LiNbRhGa (No. 216)
functional: MACE-MPA-0 (machine-learned potential)
formation energy per atom: -0.48 eV per atom

NaFeH3 (No. 194), spins up-down-up-down
functional: LDA
remark: doubtful
energy difference E − E(ferromagnetic start): 5.944 meV per Fe atom

Nb3Pd4Si4 (No. 71)
functional: PBEsol
theoretical E_g: 0.00 eV

Au6Mn5 (No. 71), at 16 GPa
functional: OFR2
density of states within about 0.4 eV of the Fermi energy: 0.492 states/eV per atom
spin polarisation of the electronic states near the Fermi level: 5.43 %
maximum local spin moment: 3.705 Bohr magnetons

CsRb3Pd2H8 (No. 81), at 2 GPa
functional: HSE06
theoretical E_g^dir: 4.308 eV

CoNiGeSi (No. 6)
functional: PBEsol
density of states within about 0.2 eV of the Fermi energy: 0.349 states/eV per atom

CdGe2O5 (No. 2)
functional: PBEsol+D3(BJ)
remark: doubtful: it includes the strain energy of another functional's geometry
formation energy per atom: -1.62 eV per atom

MnRh2S4 (No. 227)
functional: LDA (VWN)
maximum local spin moment: 3.803 Bohr magnetons

RuPdGe2Si2 (R-3m)
functional: LDA
density of states within about 0.2 eV of the Fermi energy: 0.433 states/eV per atom

C4H8N12O6 (P21/c)
functional: HSEsol+SOC
theoretical E_g: 3.09 eV

Pt5CuSi (No. 123)
functional: PET-OMat-S (machine-learned potential)
single-crystal elastic constant C44: 72.57 GPa
Poisson's ratio ν_H in the Hill approximation: 0.358
longitudinal wave velocity of the polycrystalline aggregate: 4.258 km s⁻¹
v_t (polycrystal): 2.003 km s⁻¹
elastic-constant Debye temperature T_D: 270.5 K

CaFe2Si2 (I4/mmm), -3% uniaxial strain along [001], other dimensions held
functional: SOGGA11
remark: doubtful
energy relative to the unstrained structure: 4.252 meV atom⁻¹
axial stress under uniaxial loading (tensile positive): -2.627 GPa

Cd3MgS3Se (Amm2)
functional: HSE06
CBM effective mass: 0.18 mₑ

TaZnIn2 (No. 123)
functional: HSE06
theoretical E_g: 0.00 eV

Ta2In2C (R-3m)
functional: HSE06
theoretical E_g: 0.00 eV

Pb2SnHg2S5 (R3m)
functional: HSE06
theoretical E_g: 0.33 eV